Calculations on Cu₂CdSnSeS₃ (Cm, No. 8) with HSE06+D3 yield a net spin moment of 0.00 μ_B/atom.
With r2SCAN+rVV10, we obtain for LiZn₂AlSe₄ (I-42m, No. 121) a net spin moment of 0.00 μ_B/atom.
With r2SCANh, we obtain for LaLu₁₅O₁₆Se₈ (Cm, No. 8) a net spin moment of 0.00 μ_B/atom.
With r²SCAN, we obtain for SrPd₄Te₂ (P4₂/mnm, No. 136) a net spin moment of 0.00 μ_B/atom.
Calculations on HgIn₄As₄Se (R3m, No. 160) with r2SCAN+rVV10 yield a net spin moment of 0.00 μ_B/atom.
Calculations on Li₂CdSiSe₄ (I-4, No. 82) with r2SCAN+rVV10 yield a net spin moment of 0.00 μ_B/atom.
Calculations on VNiGe (Pnma) with r²SCAN yield a net spin moment of 0.00 μ_B/atom.
Calculations on BaSrCaWO6 (Cm) with r²SCAN yield a net spin moment of 0.00 μ_B/atom.
Calculations on Pt₂Te₃ (R-3m, No. 166) with rev-vdW-DF2 yield a net spin moment of 0.00 μ_B/atom.
Calculations on MnRh2Se4 (C2/m) with r2SCAN+rVV10 yield a net spin moment of 0.00 μ_B/atom.
Calculations on TiCuAl (Amm2, No. 38) with r²SCAN yield a net spin moment of 0.43 μ_B/atom.
With r2SCANh, we obtain for Ti₇GeNb₈Sb₈O₄₈ (P1, No. 1) a net spin moment of 0.00 μ_B/atom.
With r²SCAN, we obtain for Dy2Fe17C3 (R-3m) (remark: 4f moments left out) a net spin moment of 1.90 μ_B/atom.
With r2SCAN+rVV10, we obtain for Mn3FeGe2 (Ibam) a net spin moment of 0.00 μ_B/atom.
Calculations on Ba₄CaAu₂O₈ (I4/mmm, No. 139) with r²SCAN yield a net spin moment of 0.00 μ_B/atom.
Calculations on SrZnO₂ (Pnma, No. 62) with HSE yield a net spin moment of 0.00 μ_B/atom.
With r²SCAN, we obtain for Er₂PdSi₃ (P6/mmm, No. 191) (remark: 4f moments left out) a net spin moment of 0.00 μ_B/atom.
Calculations on DyPaO₄ (I4₁/amd, No. 141) with r²SCAN (remark: 4f moments left out) yield a net spin moment of 0.00 μ_B/atom.
With r²SCAN, we obtain for kappa-phase Hf₉Mo₄Fe (remark: the magnetic order is undecided) a net spin moment of 0.08 μ_B/atom.
Calculations on Ta₃W (Immm, No. 71) with revTPSS yield a net spin moment of 0.00 μ_B/atom.
With r2SCAN+rVV10, we obtain for AgInTe2 (I-42d) a net spin moment of 0.00 μ_B/atom.
Calculations on Li₅RhZn₂ (Pbam, No. 55) with r²SCAN yield a net spin moment of 0.00 μ_B/atom.
Calculations on LaAuZnP₂ (P3m1, No. 156) with r²SCAN yield a net spin moment of 0.00 μ_B/atom.
Calculations on ZnAlAsSe (R3m, No. 160) with HSE yield a net spin moment of 0.00 μ_B/atom.